Calculated properties

- bare (0001)-oriented ruthenium surface, C atom (bonded to 2 F and C, and to Ru of the surface; C-F 1.35 to 1.48 Å, C-C 1.50 Å, C-surface Ru 2.10 Å) of intact adsorbed hexafluorobutadiene, coverage = 0.99/nm2: r2SCAN ΔSCF on r2SCAN+rVV10 geometries (remark: not checked against measurements) ΔBE(C 1s) vs. C bonded to 2 F and C in C₄F₆(g) after adding Φ of the adsorbate-free surface -3.88 eV, C 1s core-level shift in the initial-state approximation (referenced to C bonded to 2 F and C in gas-phase C₄F₆, with the pre-adsorption work function added) -0.89 eV, C 1s final-state shift vs. C bonded to 2 F and one C in gas-phase C₄F₆ after addition of the adsorbate-free substrate's work function -2.99 eV
- isolated neutral Zr–Bi atom pair, state: lowest found, energy reference: free atoms: scalar-relativistic CCSD(T) (remark: not checked against measurements; lacks spin-orbit coupling, which matters here) interatomic potential energy U(r) at r = 2 Å 3.950 eV, interatomic potential energy U(r) at r = 2.4 Å -1.891 eV
- reaction NiCp2* → Ni(cyclo[CCHCHCHCH])(Cp)* + H* on Ni/Si-terminated NiSi(111): RPBE//rev-vdW-DF2 energy barrier for the surface reaction from the adsorbed initial state 1.13 eV, TS energy vs. gas-phase reactant 0.46 eV
- amorphous indium zinc oxide with an atomic In:Zn ratio of 1:3, Zn atom (bonded to 4 O; 2.56 Å from the defect) at interstitial H (charge -1; as a hydroxyl; nearest metals Zn at 2.4 Å, In at 2.5 Å, Zn at 2.6 Å, In at 2.6 Å and Zn at 2.8 Å): LAK on r2SCAN geometries (remark: such values missed their lab check; a learned potential made the glass; metals trap two of the electrons, and in HSE06 such forms are almost never as stable as charge +1; includes a lasting rearrangement of the glass) electric quadrupole interaction constant C_Q(⁶⁷Zn) 15.0 MHz
- gas-phase protonolysis TS for HfI₄ + CH₃OH → Hf(CH₃O)I₃ + HI, on the singlet potential energy surface: ωB97X-D3(BJ) breaking Hf–I bond length 3.10 Å, MBO of the breaking Hf–I bond 0.40, breaking H–O bond length 1.49 Å, MBO of the breaking H–O bond 0.16, bond-forming Hf···O distance 1.98 Å, MBO(Hf···O) for the bond being formed 0.88
- Ge (Fd3̄m, no. 227), He interstitial at the (111) coherent twin boundary, in the q = 0 charge state: HSE06 on r2SCAN geometries (VASP) (remark: not checked against measurements) minimum segregation energy over the fault sites (E_seg < 0 when bound) -0.274 eV
- AlN (P6₃mc, no. 186), ordered S-for-N substitution (1 per 8 N sites), WZ structure, P3m1 Al₈N₇S cell, charge state q = 0, tension ∥ [0001], other σij = 0: PBEsol true tensile stress σ at ε = 1% 2.81 GPa, true tensile stress σ at ε = 2.5% 7.16 GPa, true tensile stress σ at ε = 5% 14.2 GPa, true tensile stress σ at ε = 7.5% 20.8 GPa, true tensile stress σ at ε = 10% 26.3 GPa, true tensile stress σ at ε = 12.5% 29.6 GPa
- a-Si₃N₄ with 4.3 NH₂/nm² and 4.3 NH/nm², reaction Mo(CO)6 → MoC6O6(NH2)* (in which the surface's Si-N bond parts, with what it took from the surface in brackets) at a full inhibitor layer of 1,2,4-triazole (bound by triazole + NH2* → C2H2N3* + NH3; 3.4 per nm²), less one molecule per cell,, cell footprint 1.16 nm², gas pressure set to 10 Pa: transition-state theory on optB88-vdW//r2SCAN+rVV10 (remark: not checked against measurements; its edge-sharing tetrahedra may be unusually reactive; one patch of a glass that a learned potential made; the slab has a lower form; with estimated vibrations) lg(r_net / s⁻¹) per site, competing pathways excluded, T = 150 °C -16.1, lg(r_net / s⁻¹) per site, competing pathways excluded, T = 250 °C -13.1, lg(r_net / s⁻¹) per site, competing pathways excluded, T = 350 °C -11.1